Computed values

Compound  Theory  Compression modulus [GPa]  experiment
antifluorite Li2O  r²SCAN  87  bulk modulus = 90 GPa (anti-fluorite)